First-principles data

compound; symmetry; case; theory; remark; result
In9 Ni13; C2/m, #12; r²SCAN geometry, b < c < a setting; LAK + Boltzmann transport with a constant mean free path; the same calculation in r2SCAN missed its lab check; ordinary R_H at 295 K (low-field limit, directional average, negative if electron-like) -0.826 ×10⁻¹⁰ m³/C
CaGe; Cmcm; r2SCAN structure, axes c < a < b; r²SCAN + Boltzmann transport with a constant relaxation time; "this method missed its lab check on Hall coefficients for a constant mean free path; the mean Hall coefficient's sign depends on the scattering that is assumed; so anisotropic that a polycrystal's value can lie far from the mean"; "ordinary Hall effect (OHE) coefficient in a weak a-axis magnetic field at 295 K (negative for electrons) -5.40 ×10⁻¹⁰ m³/C; weak-field ordinary Hall coefficient at 295 K with the magnetic field along the b axis 10.9 ×10⁻¹⁰ m³/C; weak-field ordinary Hall constant at 295 K for a c-axis field (positive if hole-like) 2.83 ×10⁻¹⁰ m³/C; ordinary R_H at 295 K (low-field limit, directional average, negative if electron-like) 2.78 ×10⁻¹⁰ m³/C"
Co1 La1 Si3; I4mm, #107; r2SCAN-optimized geometry; PBEsol + Boltzmann transport with a constant mean free path; the same calculation in r2SCAN missed its lab check; "ordinary Hall effect (OHE) coefficient in a weak a-axis magnetic field at 295 K (negative for electrons) 0.357 ×10⁻¹⁰ m³/C; weak-field ordinary Hall constant at 295 K for a c-axis field (positive if hole-like) 1.35 ×10⁻¹⁰ m³/C; ordinary R_H at 295 K (low-field limit, directional average, negative if electron-like) 0.689 ×10⁻¹⁰ m³/C"
In1 Nb1 S2; P-6m2, #187; r2SCAN-optimized geometry; PBEsol + Boltzmann transport with a constant relaxation time; the same calculation in r2SCAN missed its lab check on Hall coefficients for a constant mean free path; "ordinary Hall effect (OHE) coefficient in a weak a-axis magnetic field at 295 K (negative for electrons) 2.84 ×10⁻¹⁰ m³/C; weak-field ordinary Hall constant at 295 K for a c-axis field (positive if hole-like) 1.97 ×10⁻¹⁰ m³/C; ordinary R_H at 295 K (low-field limit, directional average, negative if electron-like) 2.55 ×10⁻¹⁰ m³/C"
Pd3Bi2Se2; C2/m; r2SCAN structure, axes c < b < a; PBEsol + Boltzmann transport with a constant relaxation time; "the same calculation in r2SCAN missed its lab check on Hall coefficients for a constant mean free path; the mean Hall coefficient's sign depends on the scattering that is assumed"; ordinary R_H at 295 K (low-field limit, directional average, negative if electron-like) 2.91 ×10⁻¹⁰ m³/C
C36 Laves phase TiCr2; -; r2SCAN-optimized geometry; r²SCAN + Boltzmann transport with a constant relaxation time; "this method missed its lab check on Hall coefficients for a constant mean free path; the mean Hall coefficient's sign depends on the scattering that is assumed"; "ordinary Hall effect (OHE) coefficient in a weak a-axis magnetic field at 295 K (negative for electrons) 0.783 ×10⁻¹⁰ m³/C; weak-field ordinary Hall constant at 295 K for a c-axis field (positive if hole-like) 4.84 ×10⁻¹⁰ m³/C; ordinary R_H at 295 K (low-field limit, directional average, negative if electron-like) 2.13 ×10⁻¹⁰ m³/C"
LaPd2Ga; Pnma; r2SCAN structure, axes c < b < a; LAK + Boltzmann transport with a constant mean free path; "the same calculation in r2SCAN missed its lab check; a component's sign depends on the scattering that is assumed"; "ordinary Hall effect (OHE) coefficient in a weak a-axis magnetic field at 295 K (negative for electrons) 4.76 ×10⁻¹⁰ m³/C; weak-field ordinary Hall coefficient at 295 K with the magnetic field along the b axis 0.150 ×10⁻¹⁰ m³/C; weak-field ordinary Hall constant at 295 K for a c-axis field (positive if hole-like) 1.32 ×10⁻¹⁰ m³/C; ordinary R_H at 295 K (low-field limit, directional average, negative if electron-like) 2.08 ×10⁻¹⁰ m³/C"
Sc2RuSi2; C2/m; r2SCAN structure, axes b < c < a; r²SCAN + Boltzmann transport with a constant mean free path; "this method missed its lab check; a component's sign depends on the scattering that is assumed; the bands' parts of the mean Hall coefficient nearly cancel, so unequal scattering could change even its sign; so anisotropic that a polycrystal's value can lie far from the mean"; ordinary R_H at 295 K (low-field limit, directional average, negative if electron-like) 1.65 ×10⁻¹⁰ m³/C
Ir1 Y3; Pnma, #62; r2SCAN-relaxed structure, c < a < b; PBEsol + Boltzmann transport with a constant relaxation time; "the same calculation in r2SCAN missed its lab check on Hall coefficients for a constant mean free path; a component's sign depends on the scattering that is assumed"; "ordinary Hall effect (OHE) coefficient in a weak a-axis magnetic field at 295 K (negative for electrons) 20.9 ×10⁻¹⁰ m³/C; weak-field ordinary Hall coefficient at 295 K with the magnetic field along the b axis 2.09 ×10⁻¹⁰ m³/C; weak-field ordinary Hall constant at 295 K for a c-axis field (positive if hole-like) 13.0 ×10⁻¹⁰ m³/C; ordinary R_H at 295 K (low-field limit, directional average, negative if electron-like) 12.0 ×10⁻¹⁰ m³/C"
Te3 Y1; Cmcm, #63; geometry optimized at the r²SCAN level, axis convention a < c < b; LAK + Boltzmann transport with a constant mean free path; "the same calculation in r2SCAN missed its lab check; without dispersion, so weakly bound layers or chains may lie too far apart; so anisotropic that a polycrystal's value can lie far from the mean; numerically unsure, as it hardly conducts in one direction"; "ordinary Hall effect (OHE) coefficient in a weak a-axis magnetic field at 295 K (negative for electrons) -2.85 ×10⁻¹⁰ m³/C; weak-field ordinary Hall coefficient at 295 K with the magnetic field along the b axis 0.021 ×10⁻¹⁰ m³/C; weak-field ordinary Hall constant at 295 K for a c-axis field (positive if hole-like) -7.73 ×10⁻¹⁰ m³/C; ordinary R_H at 295 K (low-field limit, directional average, negative if electron-like) -3.52 ×10⁻¹⁰ m³/C"
Ir1 Li1; P-6m2, #187; r2SCAN-optimized geometry; r²SCAN + SOC + Boltzmann transport with a constant relaxation time; "the same calculation in r2SCAN missed its lab check on Hall coefficients for a constant mean free path; so anisotropic that a polycrystal's value can lie far from the mean; numerically unsure, as it hardly conducts in one direction"; "ordinary Hall effect (OHE) coefficient in a weak a-axis magnetic field at 295 K (negative for electrons) 2.85 ×10⁻¹⁰ m³/C; weak-field ordinary Hall constant at 295 K for a c-axis field (positive if hole-like) 3.75 ×10⁻¹⁰ m³/C; ordinary R_H at 295 K (low-field limit, directional average, negative if electron-like) 3.15 ×10⁻¹⁰ m³/C"
NiAs-type PtSb; P63/mmc; r2SCAN structure; LAK + Boltzmann transport with a constant relaxation time; the same calculation in r2SCAN missed its lab check on Hall coefficients for a constant mean free path; "ordinary Hall effect (OHE) coefficient in a weak a-axis magnetic field at 295 K (negative for electrons) 0.163 ×10⁻¹⁰ m³/C; weak-field ordinary Hall constant at 295 K for a c-axis field (positive if hole-like) -1.88 ×10⁻¹⁰ m³/C; ordinary R_H at 295 K (low-field limit, directional average, negative if electron-like) -0.517 ×10⁻¹⁰ m³/C"
rock-salt YSe; -; r2SCAN-optimized geometry; HSE06 + Boltzmann transport with a constant mean free path; "the same calculation in r2SCAN missed its lab check; the lattice has imaginary phonons at 295 K in one or more functionals"; ordinary Hall effect (OHE) coefficient at 295 K (weak field, negative for electrons) -2.32 ×10⁻¹⁰ m³/C
Hg3 Tl1; Pm-3m, #221; -; RPBE + Boltzmann transport with electron-phonon scattering; "the same calculation in r2SCAN missed its lab check on Hall coefficients for a constant mean free path; the phonons aren't converged"; "ordinary Hall effect (OHE) coefficient at 295 K (weak field, negative for electrons) -6.81 ×10⁻¹⁰ m³/C; phonon-limited Hall mobility μ_H at 295 K 9.5 cm²/Vs"
rock-salt HgTe; -; r2SCAN-optimized geometry; HSE06 + Boltzmann transport with a constant relaxation time; "the same calculation in r2SCAN missed its lab check on Hall coefficients for a constant mean free path; without dispersion, so weakly bound layers or chains may lie too far apart; the lattice has imaginary phonons at 295 K in one or more functionals; the mean Hall coefficient's sign depends on the scattering that is assumed"; ordinary Hall effect (OHE) coefficient at 295 K (weak field, negative for electrons) -2.95 ×10⁻¹⁰ m³/C
Ni1 P1 Rh1; P4/nmm, #129; r2SCAN-optimized geometry; PBEsol + Boltzmann transport with a constant mean free path; "the same calculation in r2SCAN missed its lab check; a component's sign depends on the scattering that is assumed"; "ordinary Hall effect (OHE) coefficient in a weak a-axis magnetic field at 295 K (negative for electrons) -2.25 ×10⁻¹⁰ m³/C; weak-field ordinary Hall constant at 295 K for a c-axis field (positive if hole-like) 1.32 ×10⁻¹⁰ m³/C; ordinary R_H at 295 K (low-field limit, directional average, negative if electron-like) -1.06 ×10⁻¹⁰ m³/C"
Au1 Bi1 Ca1; P6_3mc, #186; r2SCAN-optimized geometry; PBEsol + Boltzmann transport with a constant mean free path; "the same calculation in r2SCAN missed its lab check; without dispersion, so weakly bound layers or chains may lie too far apart; the mean Hall coefficient's sign depends on the scattering that is assumed; so anisotropic that a polycrystal's value can lie far from the mean"; "ordinary Hall effect (OHE) coefficient in a weak a-axis magnetic field at 295 K (negative for electrons) -60.7 ×10⁻¹⁰ m³/C; weak-field ordinary Hall constant at 295 K for a c-axis field (positive if hole-like) -44.0 ×10⁻¹⁰ m³/C; ordinary R_H at 295 K (low-field limit, directional average, negative if electron-like) -55.1 ×10⁻¹⁰ m³/C"
B2 YRh; Pm-3m, #221; r2SCAN-optimized geometry; LAK + Boltzmann transport with a constant mean free path; "the same calculation in r2SCAN missed its lab check; the mean Hall coefficient's sign depends on the scattering that is assumed"; ordinary Hall effect (OHE) coefficient at 295 K (weak field, negative for electrons) 0.286 ×10⁻¹⁰ m³/C
B2 Co3 Hf1; P6/mmm, #191; r2SCAN-optimized geometry; PBEsol + Boltzmann transport with a constant relaxation time; "the same calculation in r2SCAN missed its lab check on Hall coefficients for a constant mean free path; the lattice has imaginary phonons at 295 K in one or more functionals; so anisotropic that a polycrystal's value can lie far from the mean"; "ordinary Hall effect (OHE) coefficient in a weak a-axis magnetic field at 295 K (negative for electrons) 1.06 ×10⁻¹⁰ m³/C; weak-field ordinary Hall constant at 295 K for a c-axis field (positive if hole-like) -3.69 ×10⁻¹⁰ m³/C; ordinary R_H at 295 K (low-field limit, directional average, negative if electron-like) -0.518 ×10⁻¹⁰ m³/C"
In1 Nb3; Pm-3n, #223; r2SCAN-optimized geometry; PBEsol + Boltzmann transport with a constant mean free path; "the same calculation in r2SCAN missed its lab check; the lattice has imaginary phonons at 295 K in one or more functionals; the mean Hall coefficient's sign depends on the scattering that is assumed"; ordinary Hall effect (OHE) coefficient at 295 K (weak field, negative for electrons) -0.708 ×10⁻¹⁰ m³/C
AlB2-type BaGa2; P6/mmm, #191; r2SCAN-optimized geometry; r²SCAN + SOC + Boltzmann transport with a constant relaxation time; "the same calculation in r2SCAN missed its lab check on Hall coefficients for a constant mean free path; the mean Hall coefficient's sign depends on the scattering that is assumed; so anisotropic that a polycrystal's value can lie far from the mean"; "ordinary Hall effect (OHE) coefficient in a weak a-axis magnetic field at 295 K (negative for electrons) -11.4 ×10⁻¹⁰ m³/C; weak-field ordinary Hall constant at 295 K for a c-axis field (positive if hole-like) 37.5 ×10⁻¹⁰ m³/C; ordinary R_H at 295 K (low-field limit, directional average, negative if electron-like) 4.90 ×10⁻¹⁰ m³/C"
CrB-type HfPt; -; geometry optimized at the r²SCAN level, axis convention a < c < b; HSE06 + Boltzmann transport with a constant relaxation time; "the same calculation in r2SCAN missed its lab check on Hall coefficients for a constant mean free path; the lattice has imaginary phonons at 295 K in one or more functionals"; "ordinary Hall effect (OHE) coefficient in a weak a-axis magnetic field at 295 K (negative for electrons) -6.72 ×10⁻¹⁰ m³/C; weak-field ordinary Hall coefficient at 295 K with the magnetic field along the b axis -1.33 ×10⁻¹⁰ m³/C; weak-field ordinary Hall constant at 295 K for a c-axis field (positive if hole-like) -4.37 ×10⁻¹⁰ m³/C; ordinary R_H at 295 K (low-field limit, directional average, negative if electron-like) -4.14 ×10⁻¹⁰ m³/C"
B2 C2 La1; P4/mbm, #127; r2SCAN-optimized geometry; LAK + Boltzmann transport with a constant relaxation time; the same calculation in r2SCAN missed its lab check on Hall coefficients for a constant mean free path; "ordinary Hall effect (OHE) coefficient in a weak a-axis magnetic field at 295 K (negative for electrons) -2.65 ×10⁻¹⁰ m³/C; weak-field ordinary Hall constant at 295 K for a c-axis field (positive if hole-like) -3.39 ×10⁻¹⁰ m³/C; ordinary R_H at 295 K (low-field limit, directional average, negative if electron-like) -2.89 ×10⁻¹⁰ m³/C"
Ba1 Pt1 Sn3; I4mm, #107; r2SCAN-optimized geometry; r²SCAN + Boltzmann transport with a constant relaxation time; this method missed its lab check on Hall coefficients for a constant mean free path; "ordinary Hall effect (OHE) coefficient in a weak a-axis magnetic field at 295 K (negative for electrons) 3.89 ×10⁻¹⁰ m³/C; weak-field ordinary Hall constant at 295 K for a c-axis field (positive if hole-like) 7.39 ×10⁻¹⁰ m³/C; ordinary R_H at 295 K (low-field limit, directional average, negative if electron-like) 5.06 ×10⁻¹⁰ m³/C"